* amorphous In-Zn-O with In:Zn = 1:1, Zn atom (bonded to 4 O; 3.26 Å from the defect) at an O vacancy holding two H (charge 0; as two H on metals; the missing O was bonded to 3 In; nearest metals In at 1.9 Å, In at 2.3 Å, In at 2.4 Å, Zn at 3.2 Å and Zn at 3.3 Å): r²SCAN (remark: not checked against measurements; a learned potential made the glass; includes a lasting rearrangement of the glass; with the core hole its sign may differ) initial-state chemical shift of the Zn 1s binding energy from its mean in the defect-free film 0.14 eV, initial-state Zn 1s core-level binding energy shift relative to the same atom in the defect-free structure 0.05 eV
* aminated monoclinic HfO2(001), with 3.8 bridging NH2 and 3.8 bridging OH per nm², after adding 3.8 HF per nm², one impact of a neutral 50 eV Ar atom, incident along the normal, on a line that passes 0.12 Å from F 0.3 Å above the top and 1.94 Å from Hf 0.8 Å below the top, slab at 0 K, at the moment of the greatest force on the projectile: r2SCAN molecular dynamics (remark: the total energy wasn't well conserved; one trajectory, not a mean) projectile KE 23.51 eV